BeNi3Al2 in Cmmm, (010) surface, 12.0 Å film / PW91 (remark: doubtful: it includes the strain energy of another functional's geometry) / specific surface energy 1.58 J m-2